{"compound": "Mo2WS2Te4", "space_group": "P3m1, No. 156", "system": "+2% axial strain along [11-20] at fixed cross-section", "method": "PBEsol+DMFT", "computed E_g [eV]": 0.00}
{"compound": "Hf2TeOH2Br2", "space_group": "Pm, No. 6", "method": "GW (G0W0 from r2SCAN)", "strong-absorption onset (α = 10 μm⁻¹) [eV]": 3.113, "R(589 nm) [%]": 20.26, "index of refraction n for 589 nm light": 2.637, "589 nm extinction coefficient": 0.000, "index of refraction n for 193 nm light": 2.599, "193 nm extinction coefficient": 1.660}
{"compound": "Rb4CdAs2", "space_group": "R-3m", "method": "DFT (PBEsol)", "c13 [GPa]": 6.80, "c33 [GPa]": 33.58, "c44 [GPa]": 4.32, "Poisson's ratio from the Hill-averaged bulk and shear moduli": 0.297, "longitudinal sound speed in the polycrystalline material [km s⁻¹]": 2.592, "transverse sound velocity v_t of the polycrystalline aggregate [km s⁻¹]": 1.393}
{"compound": "NiCsO2", "space_group": "Cmcm, No. 63", "system": "spin polarisation off", "method": "HSE06 hybrid DFT", "computed E_g [eV]": 0.00}